DFT results

an interstitial H atom close to the interface between SiO₂ and Si(001) (model no. 2) (1.2 Å into the Si from interface 1, bonded to 2 Si at charge +1, bonded to 1 O at charge -1) was studied in DFT-HSE06 (remark: one site in one model; this method missed its lab check; includes rebonding), where its vertical CTL (+1 → 0) referenced to the Si VBM equals 0.97 eV, its relaxation energy after the vertical transition from charge +1 to 0 equals 0.42 eV, its vertical CTL (0 → +1) referenced to the Si VBM equals -0.07 eV, its relaxation energy after the vertical transition from charge 0 to +1 equals 0.63 eV and its offset ΔQ of the potential energy minima in the configuration coordinate diagram, +1/0 equals 2.9 amu^½ Å.